Th2MgRuTl [P21/m] / DFT (r2SCAN) / bare intraband plasma frequency ħω_p 2.74 eV / minimum unscreened plasma energy over polarizations 1.88 eV / lowest plasmon excitation energy 12.90 eV / plasmonic quality factor −ε1/ε2 at 633 nm 0.12 / solar absorptance of an opaque sample 39 % / visible light transmission (VLT) through a 10 nm film 20 %
YRh2Al10 [Cmcm] / DFT (r2SCAN) / bare intraband plasma frequency ħω_p 2.70 eV / minimum unscreened plasma energy over polarizations 2.24 eV / lowest plasmon excitation energy 16.90 eV / solar absorptance of an opaque sample 38 % / visible light transmission (VLT) through a 10 nm film 14 % / hyperbolic bandwidth 0.00 eV
PdPt6Zn5 [Immm] / DFT (r2SCAN) / bare intraband plasma frequency ħω_p 5.56 eV / minimum unscreened plasma energy over polarizations 5.07 eV / plasmonic quality factor −ε1/ε2 at 633 nm 0.21 / solar absorptance of an opaque sample 35 % / visible light transmission (VLT) through a 10 nm film 23 % / hyperbolic bandwidth 0.00 eV
CaScGa2 [P4/mmm] / DFT (r2SCAN) / bare intraband plasma frequency ħω_p 4.68 eV / minimum unscreened plasma energy over polarizations 4.24 eV / lowest plasmon excitation energy 13.29 eV / solar absorptance of an opaque sample 42 % / visible light transmission (VLT) through a 10 nm film 19 % / hyperbolic bandwidth 0.00 eV
Rh3BSb [P-1] / DFT (r2SCAN) / bare intraband plasma frequency ħω_p 2.90 eV / minimum unscreened plasma energy over polarizations 2.05 eV / lowest plasmon excitation energy 20.97 eV / solar absorptance of an opaque sample 44 % / visible light transmission (VLT) through a 10 nm film 24 % / hyperbolic bandwidth 0.00 eV
ScPdZnIn [F-43m] / DFT (r2SCAN) / bare intraband plasma frequency ħω_p 4.85 eV / lowest plasmon excitation energy 12.57 eV / plasmonic quality factor −ε1/ε2 at 633 nm 0.48 / solar absorptance of an opaque sample 44 % / visible light transmission (VLT) through a 10 nm film 37 % / interband ε2 averaged over 800–2500 nm 25
VFeCoRu [Pmmm] / DFT (r2SCAN) / bare intraband plasma frequency ħω_p 4.65 eV / minimum unscreened plasma energy over polarizations 3.70 eV / lowest plasmon excitation energy 14.64 eV / solar absorptance of an opaque sample 39 % / visible light transmission (VLT) through a 10 nm film 14 % / hyperbolic bandwidth 0.00 eV
Pt6AgZn10 [P-31m] / DFT (r2SCAN) / bare intraband plasma frequency ħω_p 5.69 eV / minimum unscreened plasma energy over polarizations 5.58 eV / lowest plasmon excitation energy 13.37 eV / plasmonic quality factor −ε1/ε2 at 633 nm 1.5 / solar absorptance of an opaque sample 24 % / visible light transmission (VLT) through a 10 nm film 37 %
MgAg6Al5 [Cmmm] / DFT (r2SCAN) / bare intraband plasma frequency ħω_p 6.57 eV / minimum unscreened plasma energy over polarizations 6.37 eV / lowest plasmon excitation energy 11.40 eV / plasmonic quality factor −ε1/ε2 at 633 nm 1.1 / solar absorptance of an opaque sample 22 % / visible light transmission (VLT) through a 10 nm film 23 %
Sr2Au3Ga4Bi [P-4m2] / DFT (r2SCAN) / bare intraband plasma frequency ħω_p 4.16 eV / minimum unscreened plasma energy over polarizations 2.72 eV / lowest plasmon excitation energy 12.16 eV / plasmonic quality factor −ε1/ε2 at 633 nm 0.41 / solar absorptance of an opaque sample 36 % / visible light transmission (VLT) through a 10 nm film 26 %
ZrCo2Si2 [I4/mmm] / DFT (r2SCAN) / bare intraband plasma frequency ħω_p 4.44 eV / minimum unscreened plasma energy over polarizations 3.73 eV / lowest plasmon excitation energy 19.61 eV / solar absorptance of an opaque sample 46 % / visible light transmission (VLT) through a 10 nm film 31 % / hyperbolic bandwidth 0.00 eV
BaCuIn2Sn [I4mm] / DFT (r2SCAN) / bare intraband plasma frequency ħω_p 4.44 eV / minimum unscreened plasma energy over polarizations 3.25 eV / lowest plasmon excitation energy 11.44 eV / solar absorptance of an opaque sample 42 % / visible light transmission (VLT) through a 10 nm film 19 % / hyperbolic bandwidth 0.00 eV
LaCoCuAl5 [Imm2] / DFT (r2SCAN) / bare intraband plasma frequency ħω_p 4.41 eV / minimum unscreened plasma energy over polarizations 3.98 eV / lowest plasmon excitation energy 14.65 eV / solar absorptance of an opaque sample 42 % / visible light transmission (VLT) through a 10 nm film 17 % / hyperbolic bandwidth 0.00 eV
Ca2RhCu2 [Immm] / DFT (r2SCAN) / bare intraband plasma frequency ħω_p 4.45 eV / minimum unscreened plasma energy over polarizations 3.43 eV / lowest plasmon excitation energy 7.25 eV / plasmonic quality factor −ε1/ε2 at 633 nm 0.23 / solar absorptance of an opaque sample 43 % / visible light transmission (VLT) through a 10 nm film 30 %
MgPd7Sb2As2 [I4/mmm] / DFT (r2SCAN) / bare intraband plasma frequency ħω_p 4.28 eV / minimum unscreened plasma energy over polarizations 3.28 eV / lowest plasmon excitation energy 14.38 eV / plasmonic quality factor −ε1/ε2 at 633 nm 0.54 / solar absorptance of an opaque sample 32 % / visible light transmission (VLT) through a 10 nm film 23 %
MgPdAgZn [F-43m] / DFT (r2SCAN) / bare intraband plasma frequency ħω_p 8.63 eV / lowest plasmon excitation energy 8.78 eV / plasmonic quality factor −ε1/ε2 at 633 nm 9.2 / solar absorptance of an opaque sample 15 % / visible light transmission (VLT) through a 10 nm film 67 % / interband ε2 averaged over 800–2500 nm 5.8
Sr6Au2Ga [Fmmm] / r2SCAN+rVV10 / bare intraband plasma frequency ħω_p 2.84 eV / minimum unscreened plasma energy over polarizations 2.36 eV / lowest plasmon excitation energy 8.99 eV / plasmonic quality factor −ε1/ε2 at 633 nm 0.76 / solar absorptance of an opaque sample 37 % / visible light transmission (VLT) through a 10 nm film 48 %
BaMgIn2Sn [Imm2] / DFT (r2SCAN) / bare intraband plasma frequency ħω_p 2.67 eV / minimum unscreened plasma energy over polarizations 2.16 eV / lowest plasmon excitation energy 10.85 eV / solar absorptance of an opaque sample 44 % / visible light transmission (VLT) through a 10 nm film 17 % / hyperbolic bandwidth 0.00 eV
LaAl8 [I4/mmm] / DFT (r2SCAN) / bare intraband plasma frequency ħω_p 6.45 eV / minimum unscreened plasma energy over polarizations 6.21 eV / lowest plasmon excitation energy 14.37 eV / plasmonic quality factor −ε1/ε2 at 633 nm 0.92 / solar absorptance of an opaque sample 20 % / visible light transmission (VLT) through a 10 nm film 11 %
MnNi2PdN [P4/mmm] / DFT (r2SCAN) / bare intraband plasma frequency ħω_p 4.13 eV / minimum unscreened plasma energy over polarizations 4.03 eV / plasmonic quality factor −ε1/ε2 at 633 nm 0.16 / solar absorptance of an opaque sample 46 % / visible light transmission (VLT) through a 10 nm film 30 % / hyperbolic bandwidth 0.00 eV
ScPd7 [Fm-3m] / DFT (r2SCAN) / bare intraband plasma frequency ħω_p 5.00 eV / lowest plasmon excitation energy 8.35 eV / plasmonic quality factor −ε1/ε2 at 633 nm 0.39 / solar absorptance of an opaque sample 33 % / visible light transmission (VLT) through a 10 nm film 26 % / interband ε2 averaged over 800–2500 nm 51
CaHf3Zr2N6 [C2/m] / DFT (r2SCAN) / bare intraband plasma frequency ħω_p 4.03 eV / minimum unscreened plasma energy over polarizations 3.21 eV / lowest plasmon excitation energy 2.70 eV / width of the transparency window above the plasmon 0.00 eV / plasmonic quality factor −ε1/ε2 at 633 nm 1.9 / solar absorptance of an opaque sample 32 %
Pd8PtTe2 [C2/m] / DFT (r2SCAN) / bare intraband plasma frequency ħω_p 3.34 eV / minimum unscreened plasma energy over polarizations 2.69 eV / plasmonic quality factor −ε1/ε2 at 633 nm 0.41 / solar absorptance of an opaque sample 34 % / visible light transmission (VLT) through a 10 nm film 23 % / hyperbolic bandwidth 0.00 eV
SrAg2Au10 [Fmmm] / DFT (r2SCAN) / bare intraband plasma frequency ħω_p 5.07 eV / minimum unscreened plasma energy over polarizations 4.67 eV / plasmonic quality factor −ε1/ε2 at 633 nm 1.3 / solar absorptance of an opaque sample 29 % / visible light transmission (VLT) through a 10 nm film 43 % / hyperbolic bandwidth 0.00 eV
Hf2Ni3Cu4 [C2/m] / DFT (r2SCAN) / bare intraband plasma frequency ħω_p 3.06 eV / minimum unscreened plasma energy over polarizations 2.77 eV / lowest plasmon excitation energy 12.51 eV / plasmonic quality factor −ε1/ε2 at 633 nm 0.37 / solar absorptance of an opaque sample 36 % / visible light transmission (VLT) through a 10 nm film 25 %
V2Pd3 [I4/mmm] / DFT (r2SCAN) / bare intraband plasma frequency ħω_p 3.68 eV / lowest plasmon excitation energy 9.87 eV / plasmonic quality factor −ε1/ε2 at 633 nm 0.19 / solar absorptance of an opaque sample 35 % / visible light transmission (VLT) through a 10 nm film 20 % / interband ε2 averaged over 800–2500 nm 55
MgPd6Ag2 [P4_2/mnm] / DFT (r2SCAN) / bare intraband plasma frequency ħω_p 4.72 eV / minimum unscreened plasma energy over polarizations 4.64 eV / plasmonic quality factor −ε1/ε2 at 633 nm 0.54 / solar absorptance of an opaque sample 33 % / visible light transmission (VLT) through a 10 nm film 28 % / hyperbolic bandwidth 0.00 eV
ScPd14In [P4/mmm] / DFT (r2SCAN) / bare intraband plasma frequency ħω_p 4.26 eV / minimum unscreened plasma energy over polarizations 3.75 eV / plasmonic quality factor −ε1/ε2 at 633 nm 0.52 / solar absorptance of an opaque sample 32 % / visible light transmission (VLT) through a 10 nm film 24 % / hyperbolic bandwidth 0.00 eV
Ba2PdZn4Ga3 [P-4m2] / DFT (r2SCAN) / bare intraband plasma frequency ħω_p 4.31 eV / minimum unscreened plasma energy over polarizations 2.97 eV / lowest plasmon excitation energy 10.97 eV / plasmonic quality factor −ε1/ε2 at 633 nm 0.32 / solar absorptance of an opaque sample 38 % / visible light transmission (VLT) through a 10 nm film 28 %
V2MnRu [Fm-3m] / DFT (r2SCAN) / bare intraband plasma frequency ħω_p 4.59 eV / lowest plasmon excitation energy 10.57 eV / solar absorptance of an opaque sample 38 % / visible light transmission (VLT) through a 10 nm film 16 % / interband ε2 averaged over 800–2500 nm 54
TiNb5Mn6 [Immm] / DFT (r2SCAN) / bare intraband plasma frequency ħω_p 4.99 eV / minimum unscreened plasma energy over polarizations 4.73 eV / lowest plasmon excitation energy 11.09 eV / solar absorptance of an opaque sample 40 % / visible light transmission (VLT) through a 10 nm film 8 % / hyperbolic bandwidth 0.00 eV
Ta4Co3 [P6/mmm] / DFT (r2SCAN) / bare intraband plasma frequency ħω_p 3.49 eV / minimum unscreened plasma energy over polarizations 3.06 eV / lowest plasmon excitation energy 21.66 eV / plasmonic quality factor −ε1/ε2 at 633 nm 0.02 / solar absorptance of an opaque sample 35 % / visible light transmission (VLT) through a 10 nm film 14 %